formula  case  functional  remark  result
otherwise H-covered Si(110)  reaction P(SiH3)3(g) → P(SiH3)2* + SiH3* (dissociative adsorption) at two bonded surface atoms (bare Si and bare Si), 1.25 nm² cell  transition-state theory on HSE06-D3(BJ)//r²SCAN+rVV10 with a CCSD(T) cluster correction  r2SCAN+rVV10 missed its lab check on barriers  log10 of the rate constant in s⁻¹ from the adsorbed state at 400 °C 11.1; log10 of the rate constant in s⁻¹ from the adsorbed state at 600 °C 11.5; log10 of the rate constant in s⁻¹ from the adsorbed state at 800 °C 11.7; log10 of the rate constant in s⁻¹ from the adsorbed state at 1000 °C 11.9
Si(001)-(2×1)-Cl surface  reaction GeH2(g) + Cl* → GeH2Cl* (insertion in a surface bond) at a surface Ge atom next to Si, 2.36 nm² surface cell  transition-state theory on r²SCAN+rVV10  not checked against measurements; a barrierless path may exist  log10 of the rate constant in s⁻¹ from the adsorbed state at 1000 °C 12.2
H-terminated Ge(100)-(2×1) (one H per dimer atom)  etch step (*Ge)2(*GeH)GeH + H2O(g) + H2O(g) → (*Ge)(*GeH)GeH(OH) + *GeH + H2O(g) (H2O breaking the Ge-Ge back bond, with a second H2O as the proton's relay), 1.28 nm² surface cell  transition-state theory on HSE06-D3(BJ)//r²SCAN+rVV10 with a ωB97M-V cluster correction  r2SCAN+rVV10 missed its lab check on barriers  log10 of the rate constant in s⁻¹ for reaction from the adsorbed state at 25 °C -24.6; log10 of the rate constant in s⁻¹ for reaction from the adsorbed state at 250 °C -9.9; log10 of the rate constant in s⁻¹ for reaction from the adsorbed state at 600 °C -2.1
silanol-terminated SiO2(101) in the α-cristobalite structure, αOH = 4.9 OH/nm² (single silanols only)  reaction O-Zr(NMe2)3* → O-Zr(NMe2)(NMeCH2)* + HNMe2 (hydrogen transfer between ligands; following O-H* + Zr(NMe2)4 → O-Zr(NMe2)3* + HNMe2; the grafted Zr is bonded to one O and one OH of the surface), 1.63 nm² surface cell  transition-state theory on HSE06-D3(BJ)//r²SCAN+rVV10  not checked against measurements; a lower path may exist  log10 k (k in s⁻¹) at 100 °C -4.2; log10 k (k in s⁻¹) at 200 °C -0.7; log10 k (k in s⁻¹) at 300 °C 1.6; log10 k (k in s⁻¹) at 400 °C 3.2
GaAs(110), with one OH on each top Ga and one H on each top As  etch step *Ga + *OH + HBr(g) → *Ga-Br + H2O(g) (HBr turning OH into H2O), 1.35 nm² surface cell  transition-state theory on RPBE//r²SCAN+rVV10  not checked against measurements; a higher saddle may lie on the way; the saddle covers only a later part of the step; the surface is metastable, as it has a lower form  log10 of the rate constant for crossing the barrier from the initial state, in s⁻¹, at 25 °C 8.0; log10 of the rate constant for crossing the barrier from the initial state, in s⁻¹, at 250 °C 9.8; log10 of the rate constant for crossing the barrier from the initial state, in s⁻¹, at 600 °C 10.7
a-InGaZnO4 slab with a surface OH concentration of 6.9 per nm²  reaction OH* + N2H4 → NHNH2* + H2O (surface group's replacement), 1.16 nm² supercell  transition-state theory on rev-vdW-DF2//r²SCAN+rVV10  not checked against measurements; a higher saddle may lie on the way; one patch of a glass that a learned potential made; the barrier may be largely the molecule's release from another site; the products lie above the transition state  log10 of the rate constant (s⁻¹) for reaction from the adsorbed state at 400 °C 6.6
Si(001)-(2×1) with spectator H adatoms and a single As atom buried directly below the reaction site  reaction Cl* + H* → HCl(g) (recombinative desorption) at neighbouring atoms of two dimers in one row (Si-Cl and Si-H), 2.36 nm² surface cell  transition-state theory on r²SCAN+rVV10  this method missed its lab check on barriers; the products lie above the transition state  log10 k (k in s⁻¹) at 400 °C -1.7; log10 k (k in s⁻¹) at 600 °C 1.7; log10 k (k in s⁻¹) at 800 °C 3.9; log10 k (k in s⁻¹) at 1000 °C 5.4